compound & space group & system & method & remark & result \\
\hline
CH3NC(CH3)NCH2 adsorbed on Ru(10-15) precovered with 17.7 Si per nm² & - & 1.35 nm² cell & RPBE//rev-vdW-DF2 & the same calculation in rev-vdW-DF2 missed its lab check on clean surfaces; an adsorbed state may be short-lived; the layer is metastable & adsorption energy E$_{ads}$ (negative = bound) -2.20 eV; ΔE$_{ads}$ relative to the clean surface (positive = weaker adsorption) 0.12 eV \\
hydroxylated anatase TiO2(001), with 4.7 terminal OH per nm² & - & O atom (bonded to H and P; donating an H bond to O; O-P 1.53 Å) of intact adsorbed BuPO3H2, coverage 0.78 per nm² & r²SCAN ΔSCF on r²SCAN+rVV10 geometries & its lab check passed, but had no case like this; the real surface's full reconstruction is left out & O 1s core-level binding energy (CLBE, from the surface's pre-adsorption vacuum level, aligned to one measured peak) 537.91 eV; ΔBE(O 1s) vs. the substrate peak 2.26 eV; initial-state contribution to the O 1s core-level shift relative to the substrate peak 0.16 eV; O 1s XPS shift due to final-state effects, measured from the substrate's own peak 2.10 eV \\
ZrHfO$_4$ & Pc, monoclinic & Si$_{Hf}$-N$_{O}$, polar orthorhombic phase, Hf and Zr in alternate (001) planes, charge 0, spin 1/2, on the O site with 2 Hf and 1 Zr at a mean 2.11 Å, about C1 symmetry, nucleus: Hf with 6 O at 2.10 to 2.22 Å and 1 N at 2.25 Å, 2.25 Å from the atom with the most spin & DD-PBE0 on HSE06 geometries & this charge is never the stable one; the isotropic part lacks core polarization & ¹⁷⁷Hf Fermi contact hyperfine interaction -20.1 MHz; ¹⁷⁷Hf anisotropic hyperfine parameter b (A∥ = a + 2b) -0.65 MHz \\
ferroelectric orthorhombic HfO$_2$ & - & Ti$_{Hf}$-Al$_{Hf}$, ground-state configuration in each charge state & r²SCAN & the pair may not be bound; the supercell may bias an open shell's anisotropy; not checked against measurements & lowest principal value of the elastic dipole tensor for q = -2, E$_F$ = E$_{VBM}$ (positive = expansive) -6.8 eV; second-largest principal value of the elastic dipole tensor P$_{ij}$ at q = -2 with the Fermi level at the valence band edge (positive sign for expansion) -0.5 eV; elastic dipole tensor, max. principal value (q = -2, E$_F$ at VBM, > 0 for expansion) 6.8 eV \\